orthorhombic PdY in Cmcm, No. 63, (110) top surface, current in that plane and perpendicular to [001], single crystal with fully diffuse surfaces by r2SCAN + a Boltzmann size-effect model (remark: not checked against measurements; its bulk resistivity comes from a calculation that missed its lab check) => film resistivity ρ at t = 5 nm, T = 295 K 43.5 μΩ cm, film resistivity ρ at t = 10 nm, T = 295 K 34.5 μΩ cm, film resistivity ρ at t = 20 nm, T = 295 K 29.9 μΩ cm
D0a Ni₃Mo, (010) top surface, current in that plane and perpendicular to [100], single crystal with fully diffuse surfaces, with the a axis shorter than b by r2SCAN + a Boltzmann size-effect model (remark: not checked against measurements; its bulk resistivity comes from a calculation that missed its lab check) => film resistivity ρ at t = 5 nm, T = 295 K 117 μΩ cm, film resistivity ρ at t = 10 nm, T = 295 K 85.9 μΩ cm, film resistivity ρ at t = 20 nm, T = 295 K 70.5 μΩ cm
tetragonal Ni₂CaP₂ in I4/mmm, No. 139, (111) top surface, current in that plane and perpendicular to [1-10], single crystal with fully diffuse surfaces by r2SCAN + a Boltzmann size-effect model (remark: not checked against measurements; its bulk resistivity comes from a calculation that missed its lab check) => film resistivity ρ at t = 5 nm, T = 295 K 18.1 μΩ cm, film resistivity ρ at t = 10 nm, T = 295 K 14.2 μΩ cm, film resistivity ρ at t = 20 nm, T = 295 K 12.1 μΩ cm
orthorhombic ScGe in Cmcm, No. 63, averaged over orientations, single crystal with fully diffuse surfaces by RPBE + a Boltzmann size-effect model (remark: not checked against measurements; its bulk resistivity comes from a calculation that missed its lab check) => film resistivity ρ at t = 5 nm, T = 295 K 71.5 μΩ cm, film resistivity ρ at t = 10 nm, T = 295 K 54.7 μΩ cm, film resistivity ρ at t = 20 nm, T = 295 K 46.1 μΩ cm, film resistivity ρ at t = 50 nm, T = 295 K 41.3 μΩ cm